Calculated properties

r²SCAN+rVV10 predicts that the Sr3AsN(100) surface [Pnma] (top layer 2 Sr, then As) (remark: The ionisation energy lies outside the usual range, so it may be wrong) has a calculated electronic band gap of the surface of 0.23 eV.

r²SCAN with HSE06 band edges predicts that a Cl substitutional on O in Al4BaO7 [Pnma] (8d site (0.11, 0.61, 0.65)) (remark: further charges may be stable) has a (+/-) charge transition level above the VBM of 5.71 eV and a (+/-) charge transition level below the CBM of 0.33 eV.

r²SCAN+rVV10 gives the Ruddlesden-Popper Zr3Ba4S10(100) surface [I4/mmm] (top layer Zr3Ba4S10, then Zr3Ba4S10, from the bulk band edges) a CBM depth below vacuum of 4.02 eV.

HSE predicts that the manganese hexafluorosilicate(01-12) surface [R-3] (top layer F, then 2 F, from the bulk band edges) has a CBM depth below vacuum of 2.32 eV.

r²SCAN predicts that the Al12Fe7(010) surface [P-1] (top layer Al, then FeAl) has a work function φ of 4.44 eV.

HSE gives the ZrHf7O16(001) surface [P-1] (top layer 2 O, then 2 Hf, 2 O, 2 O and HfZr, from the bulk band edges) a valence band maximum below the vacuum level of 7.60 eV.

r²SCAN+rVV10 with HSE06 band edges predicts that V on Mg's site in MgCdGe2As4 [I-4] (remark: further charges may be stable) has a (+/0) charge transition level above the VBM of 0.61 eV and a (+/0) charge transition level below the CBM of 0.50 eV.

r²SCAN predicts that the gadolinium pyrosilicate(10-1) surface [P21/c] (top layer O, then O, O and O) has a local magnetic moment of the topmost Gd atoms of 6.81 μB.

HSE predicts that the marcasite-type iron diphosphide(110) surface [Pnnm] (top layer P, then P and 2 Fe, from the bulk band edges) has a CBM depth below vacuum of 4.83 eV.

r²SCAN predicts that the PtCuSr3O6(11-1) surface [C2/c] (top layer Sr, then Sr and 2 O) has an outward displacement of the outermost Sr atoms relative to the slab centre of -0.24 Å.

HSE predicts that the H-vacancy pair (H(i)–v(Zn)) in sphalerite zinc(II) selenide (remark: the host may rearrange around v_Zn–H_i(+1)) has an E_bind (v(Zn)× + H(i)• → (v(Zn)-H(i))•, energy cost of separating the pair) of 1.19 eV.

r²SCAN+rVV10 gives the chalcopyrite ZnGeSb2(101) surface (top layer half a plane of Sb, then Zn, Sb and Ge, from the bulk band edges) a valence band maximum below the vacuum level of 4.23 eV.

r²SCAN with HSE06 band edges predicts that C on N's site in MgGa2SiN4 [I-42m] (in the growth that favours it most) has a formation energy (charge +3, Fermi level at VBM) of 1.94 eV, a formation energy (charge +2, Fermi level at VBM) of 1.77 eV, a formation energy (charge +1, Fermi level at VBM) of 2.07 eV, a formation energy (charge 0, Fermi level at VBM) of 2.49 eV and a formation energy (charge -1, Fermi level at VBM) of 4.55 eV.

r²SCAN with HSE06 band edges predicts that interstitial H in Sr2BiV3O11 [P-1] (in the growth that favours it most) has an E_form (EF at midgap) of 0.42 eV.

r²SCAN+rVV10 gives SrCaIrSi [R3m] a calculated monolayer band gap of 0.00 eV.

r²SCAN+rVV10 with HSE06 band edges predicts that a missing Cu atom in CuLa3GeSe7 [P63] (remark: further charges may be stable) has an unpaired electron number in the q = 0 state of 1 and an unpaired electron number in the q = -1 state of 0.00.

r²SCAN+rVV10 gives BiIn3Te [P21/m] a volume per atom of 31.9 Å³/atom.

r²SCAN gives the (100) surface of Y3ScIn12 [P4/mmm] (ending in Y3ScIn4 over 8 In) a work function φ of 3.47 eV.

r²SCAN predicts that the Ga6Sr5O14(001) surface [P21/c] (top layer half a plane of Sr, then Sr) has an outward displacement of the outermost Sr atoms relative to the slab centre of -0.56 Å.

HSE gives Y on Al's site next to a vacancy of Al in alpha-Al2O3 [R-3c] (remark: Y_Al–v_Al(+2) can rearrange into a lower defect; the host may rearrange around Y_Al–v_Al(+2); Y_Al–v_Al can rearrange into a lower defect; v_Al(+2) can rearrange into a lower defect; the host may rearrange around v_Al(+2); v_Al can rearrange into a lower defect) an E_bind (Y(Al)× + v(Al)•• → (Y(Al)-v(Al))••, energy cost of separating the pair) of 0.87 eV.

r²SCAN predicts that a neutral missing Rh atom in Rh2YB2C [I4/mmm] (Rh-rich growth conditions) has a defect formation energy of 1.48 eV.

HSE gives S on O's site next to Si on Hf's site in monoclinic HfO2 [P21/c] (remark: the host may rearrange around S_O–Si_Hf(+8); S_O–Si_Hf(+8) may not be converged; S_O–Si_Hf(+4) has rearranged away from the named sites; a level of S_O–Si_Hf may be missing) a (8+/4+) charge transition level above the VBM of 0.66 eV and a (8+/4+) charge transition level below the CBM of 5.02 eV.

r²SCAN with HSE06 band edges gives a F substitutional on O in W2CuYO8 [P-1] (2i site at (0.49, 0.27, 0.07)) an unpaired electron number in the q = +1 state of 0.00 and an unpaired electron number in the q = 0 state of 1.

r²SCAN+rVV10 with HSE06 band edges gives a Ce substitutional on In in AlInAs2 [R3m] (under the most favorable growth conditions for the defect) an E_form (EF at midgap) of 2.47 eV.